rev-vdW-DF2 gives RuO(EtCp) adsorbed on Ru(10-15) precovered with 11.8 O per nm² (1.35 nm² surface supercell) (remark: the layer rearranges into a higher form than its reference, and a lower one may exist; the search may have missed a lower arrangement of the layer) a shortest bond between an Ru atom of the adsorbate and an Ru atom of the surface of 2.82 Å, a d_min(O–Ru), adsorbate O to surface Ru of 1.97 Å, a r_max(C–C), adsorbate-internal bonds of 1.54 Å, a longest Ru-C bond length in the adsorbate of 2.32 Å and a Ru-O bond length of the adsorbed species of 1.94 Å.